gaseous TeCl(NiPr2)⁻, doublet, anion of: chloro(diisopropylamido)tellurium by ωB97X-D3(BJ) => Te–Cl separation 2.823 Å, Te–N separation 2.060 Å, θ(Cl–Te–N) 178 °